First-principles data

We ran r2SCAN on orthorhombic Sn3Sb2Te3 (Amm2) and found that its total magnetic moment per atom is 0.00 μ_B/atom.